Calculated properties

- Ga on Hf's site near the interface of amorphous HfO2 on amorphous InGa3Zn2O8, 0.8 Å into the amorphous HfO2 from interface 2, at a site bonded to 6 O: DFT-HSE06 (remark: one site in one model; involves a charge at which the stack's own anions bond to each other; this method missed its lab check) thermodynamic transition level ε(+1/-1) relative to the valence band maximum of amorphous InGa₃Zn₂O₈ 1.27 eV, depth of the (+1/-1) defect level below the conduction band edge of amorphous InGa₃Zn₂O₈ 1.59 eV, thermodynamic transition level ε(+1/-1) relative to the valence band maximum of amorphous HfO₂ 1.20 eV, depth of the (+1/-1) defect level below the conduction band edge of amorphous HfO₂ 4.35 eV
- N_O near the a-Al₂O₃/a-InGa₃Zn₂O₈ interface, z = 1.8 Å into a-Al₂O₃ (z = 0 at interface 1), bonding neighbors: 2 Al, 1 Ga: TASK (remark: one site in one model; one charge is only metastable; the glass itself may hold the carrier; includes a wider rearrangement of the stack; not converged with the cell's size; the same calculation in HSE06 missed its lab check) thermodynamic transition level ε(+3/+2) relative to the valence band maximum of amorphous InGa₃Zn₂O₈ 0.04 eV